DFT results

Task: estimate the HSE06 result for Mg<sub>2</sub>VO<sub>3</sub> [Immm].
Answer: E<sub>form</sub> -2.69 eV per atom

Q: What does HSE06 give for Mg<sub>2</sub>HgTe<sub>3</sub> [Cmc2<sub>1</sub>]?
A: The calculated band gap is 2.13 eV.

Task: estimate the HSE06 result for Na<sub>3</sub>TlAg<sub>2</sub>O<sub>6</sub> [C2/m].
Answer: calculated band gap 1.84 eV

Q: What does r2SCAN give for Ni<sub>2</sub>As [P-62m]?
A: The E<sub>form</sub> is -0.21 eV per atom.

Task: estimate the r2SCAN result for beta-NaFeO2-type MgSiN<sub>2</sub>.
Answer: electronic contribution to the dielectric constant from r2SCAN 4.07

Q: What does HSE06 give for Ag<sub>2</sub>TeO<sub>3</sub> [P2<sub>1</sub>/c]?
A: The calculated direct band gap is 3.29 eV and the calculated band gap including spin-orbit coupling is 3.09 eV.

Q: What does r2SCAN give for Zr<sub>2</sub>Au [I4/mmm]?
A: The bulk modulus B<sub>0</sub> is 128 GPa.

Task: estimate the r2SCAN result for BaHf(BO<sub>3</sub>)<sub>2</sub> [R-3c] (remark: with most of the surface rearranged).
Answer: elongation ratio of the Wulff shape 1, particle flatness (Wulff model) 1.18, percentage area of the main crystallographic form in the equilibrium habit 56 %, mean specific surface energy of the Wulff polyhedron 0.79 J m-2, nanoparticle formation energy (size 5 nm) -3.123 eV per atom and degree of sphericity of the equilibrium crystal habit 0.91

Task: estimate the HSEsol result for K<sub>8</sub>Ag<sub>8</sub>Bi<sub>7</sub>GaCl<sub>40</sub> [P-1].
Answer: calculated band gap 3.56 eV

Q: What does r2SCAN give for MnFeCo<sub>2</sub> [Fm-3m]?
A: The density ρ is 8.26 g/cm³, the formation energy ΔE<sub>cp</sub> relative to the most competing phases is 19 meV atom⁻¹, the cohesive energy is 4.54 eV per atom and the density of states at the Fermi level is 0.39 per eV per atom.

Q: What does r2SCAN give for a H<sub>i</sub> center in γ-Ca<sub>2</sub>SiO<sub>4</sub> [Pnma]?
A: The binding energy E<sub>b</sub> of one inserted H atom is -2.29 eV, the change in cell volume induced by one extra hydrogen atom is 1.7 Å³ and the change in total magnetic moment of the cell on adding one H atom is 1 Bohr magnetons.

Q: What does r2SCAN give for the chalcopyrite MgSnP<sub>2</sub> (110) surface?
A: The ionisation energy is 5.67 eV.

Task: estimate the r2SCAN, against HSE06's band edges result for a N<sub>O</sub> center in Li<sub>2</sub>TaNbO<sub>6</sub> [R3].
Answer: classical carrier capture barrier ΔE<sub>b</sub> 0.70 eV and acceptor-related emission peak energy 1.87 eV

Q: What does PBEsol give for Pd<sub>48</sub>BP<sub>15</sub> [Cm]?
A: The calculated band gap is 0.00 eV.

Task: estimate the the study of doping limits (r2SCAN, against HSE06's band edges) result for Mg<sub>2</sub>CdZnS<sub>4</sub> [Pmn2<sub>1</sub>].
Answer: Fermi-level limit for hole doping, measured upward from the top of the valence band 0.21 eV and n-type doping limit below the CBM -0.07 eV

Task: estimate the HSE06 with spin-orbit coupling where it matters, over all directions result for BaHo<sub>2</sub>O<sub>4</sub> [Pnma] (remark: without spin-orbit coupling).
Answer: average electron effective mass 0.61 m_e

Q: What does r2SCAN+U give for MgV<sub>3</sub>O<sub>7</sub> [Pnma] (remark: the magnetic order is undecided)?
A: The magnetization M is 0.00 μ_B/atom.

Task: estimate the RPBE result for CaCu2Zn9 [I41/amd] (remark: relaxed again to a volume 9% larger than its try's).
Answer: DFT (RPBE) adsorption energy for H* -0.027 eV

Q: What does r2SCAN give for LaMg<sub>2</sub>Ag<sub>4</sub> [I4/mmm]?
A: The magnetization M is 0.00 μ_B/atom.

Q: What does r2SCAN+rVV10 give for the Ba<sub>4</sub>Pt (101) surface [P2/m]?
A: The workfunction is 2.44 eV.

Task: estimate the r2SCAN result for the (001) surface of ScMoGe [I4/mmm].
Answer: surface energy per unit area 1.05 J m-2

Q: What does r2SCAN give for the ZrCrSi (101) surface [Pnma]?
A: The surface energy per unit area is 2.12 J m-2.

Q: What does PBEsol give for LaNi<sub>2</sub>In<sub>2</sub> [C2/m]?
A: The E<sub>form</sub> is -0.42 eV per atom.

Q: What does r2SCAN+U+rVV10 give for Cu(IO3)2 [P21]?
A: The E<sub>form</sub> is -0.49 eV per atom.
When Cu(IO3)2 (phase not stated) is measured, the formation enthalpy is -388 kJ/mol (298.15 K).